First-principles data

When carbon diselenide (space group P4<sub>2</sub>/mnm, No. 136) is calculated with LDA, the energy relative to the Pnma structure is 22.63 meV/atom. We ran r2SCAN0 on carbon dioxide (space group Pnma, No. 62) (relaxed from Pna2_1) (remark: doubtful: it includes the strain energy of another functional's geometry) and found that its energy relative to the Pnma structure is -0.01 meV/atom.